{"compound": "Zn₂Mg₃S₃Se₂", "space_group": "R3m", "system": "-2.25% uniaxial strain along [1-100]", "method": "r2SCAN", "softest optical mode frequency at q = 0 (negative if unstable) [cm⁻¹]": 33.44}
{"compound": "PbCo₂Fe", "space_group": "Fm3̄m", "system": "on the lattice of FeCo2Ge", "method": "PBEsol", "average DOS within approximately ±0.2 eV of the Fermi level [states/eV per atom]": 1.547, "Fermi-surface average of vF [10⁵ m/s]": 1.780, "spin polarisation near the Fermi level [%]": -75.15, "maximum site-projected spin moment [μB]": 2.612}
{"compound": "Cd₃MgS₃Te", "space_group": "Pmn2₁", "method": "MACE-MPA-0 (machine-learned potential)", "formation energy per atom [eV/atom]": -0.76}
{"compound": "TeS₂", "space_group": "C2", "system": "+2.4% biaxial strain in the (100) plane", "method": "evGW0@PBEsol", "calculated band gap [eV]": 1.63}
{"compound": "1T-HfS₂", "system": "+2.4% uniaxial strain along [1-100]", "method": "r2SCAN+rVV10", "average volume per atom [Å^3/atom]": 22.6}
{"compound": "Zn2SnPbSb4", "space_group": "I-4", "system": "at 6 GPa", "method": "r2SCAN", "average DOS within approximately ±0.2 eV of the Fermi level [states/eV per atom]": 0.039}
{"compound": "Ga₂CS", "space_group": "I4̄2d", "method": "LDA", "calculated band gap [eV]": 1.61}
{"compound": "MoSnS₄", "space_group": "Cm", "system": "+4.5% biaxial strain in the (100) plane", "method": "rVV10", "average volume per atom [Å^3/atom]": 22.7}
{"compound": "AlZn₇", "space_group": "Fm3̄m", "method": "PBEsol", "remark": "without LO-TO splitting", "highest Γ-point phonon frequency [cm⁻¹]": 316}
{"compound": "PtIrMoW", "space_group": "Pmmm", "method": "HSE06", "average DOS within approximately ±0.2 eV of the Fermi level [states/eV per atom]": 0.406, "Fermi-surface average of vF [10⁵ m/s]": 6.399}
{"compound": "CuCa₂O₂Cl", "space_group": "R3̄m", "method": "TPSS", "calculated smallest direct gap [eV]": 2.942}
{"compound": "ZrIn₂F₆", "space_group": "P3̄m1", "system": "-3.6% biaxial strain in the (0001) plane", "method": "optB88-vdW", "softest optical mode frequency at q = 0 (negative if unstable) [cm⁻¹]": 34.68}
{"compound": "RuRh2Pd", "space_group": "P4/mmm", "method": "MACE-MPA-0 (machine-learned potential)", "elastic constant C44 [GPa]": 154.5, "VRH Poisson's ratio": 0.279, "longitudinal acoustic velocity (polycrystalline average) [km/s]": 5.921, "speed of sound (shear waves, polycrystal) [km/s]": 3.281, "Debye characteristic temperature from elastic data [K]": 447.7}
{"compound": "Ga₃InAsN₃", "space_group": "Pm", "method": "LDA", "remark": "doubtful: it includes the strain energy of another functional's geometry", "formation energy per atom [eV/atom]": -0.37}
{"compound": "Rb₂I₂BrCl", "space_group": "Cm", "system": "1 + 1 superlattice", "method": "N12", "remark": "doubtful", "hole effective mass mh* harmonically averaged over directions [m₀]": 2.493}
{"compound": "TlKRb₂Cl₄", "space_group": "P2/m", "method": "PBEsol", "formation energy per atom [eV/atom]": -1.74}
{"compound": "MnRhPtIn", "space_group": "F-43m", "method": "HSE06", "net spin moment [μ_B/atom]": 1.29}
{"compound": "Sn₃TaS₄Se₄", "space_group": "P3m1", "method": "HSE06+D3(BJ)", "formation energy per atom [eV/atom]": -0.40}
{"compound": "Bi₂TeO₆", "space_group": "Ccce", "system": "on the lattice of Bi2SeO6", "method": "GW (G0W0@HSE06)", "calculated smallest direct gap [eV]": 3.110}
{"compound": "Heusler NbCo2Al", "space_group": "Fm-3m", "system": "+1.6% biaxial strain in the (001) plane, other dimensions held", "method": "r2SCAN+SOC", "net spin moment [μ_B/atom]": 0.50, "observed": "unstrained NbCo2Al (Fm-3m): saturation moment per atom 0.338 μB (at 4.2 or 5 K)"}
{"compound": "Ti", "space_group": "P6/mmm", "system": "+1.5% uniaxial strain along [0001], other dimensions held", "method": "MEAM (force field)", "remark": "without LO-TO splitting", "highest Γ-point phonon frequency [cm⁻¹]": 252}
{"compound": "Mg₂BaSb₂", "space_group": "P3̄m1", "method": "HSE06", "calculated smallest direct gap [eV]": 2.125}
{"compound": "Cd₂PbRb₂Se₄", "space_group": "C2/m", "system": "+3% uniaxial strain along [010]", "method": "r2SCAN", "maximum distance from Cd to its first-shell neighbors [angstrom]": 2.788, "mean transverse normal strain [%]": -0.853}
{"compound": "Mo₄NbV", "space_group": "P3̄m1", "method": "HSE06", "incompressibility [GPa]": 259}